Calculated properties

r²SCAN+rVV10 gives the removal of one surface atom as Al(g) on Al(110) surface carrying 8.9 adsorbed oxygen atoms per nm², with no termination before adsorption (0.90 nm² surface cell) (remark: not checked against measurements; a rebuilt layer, which a real surface needn't reach; an upper bound) an energy cost of removal at the easiest site found, with any ligands abstracted from the surface of 3.89 eV.